Simulation summary

Within PBE0-D3(BJ)/SMD//B3LYP-D4, the aqueous cleavage of the Si-N bond of Si(OH)3-NHSi(CH3)3 (a cluster model of SiCN) by OH⁻ (3 further explicit waters, etchant at 1 mol/L, associative path) (remark: this method missed its lab check; the change with temperature is unreliable; ωB97M-V's Si-N barriers are far below those from measured etch rates) is found to have a log10 of the Eyring rate per bond in s⁻¹ (80 °C, 1 mol/L of etchant) of 3.0.
the oxidation of the Ge–H bond in the SiGe cluster model Ge(SiH3)F2–H by HO2⁻ in water (microsolvated by 3 additional H2O, c(etchant) = 1 mol/L, oxidation in multiple steps) was studied in LC-ωPBE-D3(BJ)/SMD//B3LYP-D4 (remark: this method missed its lab check; the change with temperature is unreliable; ωB97M-V's barriers for Ge and SiGe are far above those from measured etch rates), where its log10 of the Eyring rate per bond in s⁻¹ (80 °C, 1 mol/L of etchant) equals -8.9.
F⁻-induced Si–O bond scission in the SiO2 model cluster Si(OH)3-OSi(OSiH3)3 in water (3 additional explicit water molecules, 1 M etchant, associative mechanism) was studied in ωB97M-V/C-PCM//B3LYP-D4 (remark: this method missed its lab check; the change with temperature is unreliable), where its log10 of the Eyring rate per bond in s⁻¹ (80 °C, 1 mol/L of etchant) equals 5.0.
the oxidation of the Si–Ge bond in SiH2(GeH3)-GeH3 (a cluster model of SiGe) by aqueous H2O2 in the presence of NH3 (3 extra waters included explicitly, relative to the preassociated etchant at 1 M, multistep oxidation path) was studied in PBE0-D3(BJ)/SMD//B3LYP-D4 (remark: this method missed its lab check; the change with temperature is unreliable; ωB97M-V's barriers for Ge and SiGe are far above those from measured etch rates), where its log10 of the Eyring rate per bond in s⁻¹ (80 °C, 1 mol/L of preassociated etchant) equals -0.7.